When the third intermediate in breaking the Si-N bond of the silicon nitride model cluster SiF<sub>3</sub>-NHSiH<sub>3</sub> with H<sub>3</sub>PO<sub>4</sub> in water (4 further explicit waters, etchant at 1 mol/L, associative path; at this point: adduct) is calculated with ωB97M-V/SMD//B3LYP-D4, the Si–N(leaving group) Wiberg bond index is 0.45, the charge of the central Si in Knizia's intrinsic atomic orbital scheme is 1.93 e and the leaving-nitrogen IAO charge is -0.94 e.